Computed values

Task: estimate the r²SCAN result for ordered Mg0.25Zn0.75Se0.25S0.25Te0.5 in Pm.
Answer: mean electron mass 0.17 m_e

Task: estimate the PBEsol result for Na2PdH6 in Fm-3m.
Answer: mean electron mass 0.41 m_e

Task: estimate the PBEsol result for SrCaCdAsP in Cmc2_1 (remark: doubtful).
Answer: mean electron mass 0.35 m_e

Q: What does PBEsol give for CaBi2S4 in Cmcm?
A: The mean electron mass is 0.23 m_e.

Task: estimate the PBEsol result for GaAl4BN6 in Cm.
Answer: mean electron mass 0.32 m_e

Q: What does vdW-DF2 give for VSbO5 in P4/nmm?
A: The mean electron mass is 1.35 m_e.

Q: What does rVV10 give for In2GeCl2Br2 in Immm?
A: The mean electron mass is 0.48 m_e.

Task: estimate the r²SCAN result for Li2MgCl4 in Cmmm.
Answer: mean electron mass 0.41 m_e

Task: estimate the r2SCAN+D4 result for BSiPN4 in R3.
Answer: mean electron mass 1.57 m_e

Task: estimate the BLYP result for ordered RbMgP0.5Sb0.5 in P4mm.
Answer: mean electron mass 0.15 m_e

Task: estimate the SOGGA result for AgHg2ScSe4 in I-42m.
Answer: mean electron mass 0.16 m_e

Task: estimate the r2SCAN+D3(BJ) result for CsRbHgGeSe4 in I-4.
Answer: mean electron mass 0.36 m_e

Q: What does r²SCAN give for KVCl6 in F-43m (remark: doubtful)?
A: The mean electron mass is 1.90 m_e.

Task: estimate the r2SCAN+SOC result for Ba4Cd2BiAs3 in Cm (remark: doubtful: the gap is so narrow that the bands may be inverted).
Answer: mean electron mass 0.11 m_e

Q: What does LDA give for YScSb2O8 in I-4m2?
A: The mean electron mass is 0.38 m_e.

Q: What does SCAN give for KNa2TlBr2Cl2 in P2/m?
A: The mean electron mass is 0.79 m_e.

Task: estimate the MVS result for PbCdSnSe3 in P3m1.
Answer: mean electron mass 0.25 m_e

Q: What does SCAN give for LiIrTe2 in P63/mmc?
A: The mean electron mass is 0.47 m_e.

Task: estimate the mBEEF result for ordered Mg0.125Cd0.875S in P3m1.
Answer: mean electron mass 0.20 m_e

Task: estimate the PBEsol+D3(BJ) result for ordered Cd2PbSe1.5S0.5Te in C2.
Answer: mean electron mass 0.31 m_e

Q: What does LDA give for Al8PAs6Sb in R3m?
A: The mean electron mass is 0.37 m_e.

Task: estimate the r2SCAN+D3(BJ) result for ordered Cd0.75Zn0.25Se in Cm.
Answer: mean electron mass 0.11 m_e

Task: estimate the PBEsol result for ordered CaSe0.75Te0.25 in I4/mmm (remark: doubtful).
Answer: mean electron mass 0.36 m_e

Q: What does SCAN+rVV10 give for Lu2Sn2O7 in C2/m?
A: The mean electron mass is 0.39 m_e.